Simulation summary

Crystal; Space group; Case; Method; Remark; Result
PtCoSi; F-43m; -; PBEsol; without LO-TO splitting; highest-frequency Γ mode without LO–TO splitting 388 cm^-1
Ag2In2Se3S; Pm; +2% uniaxial strain along [010], other dimensions held; r2SCAN; -; "density of electronic states g(E) within roughly 0.2 eV on either side of the Fermi level 0.040 states/eV per atom; ΔE vs. the undeformed cell 2.417 meV atom⁻¹; σ (uniaxial, tension positive) 1.405 GPa"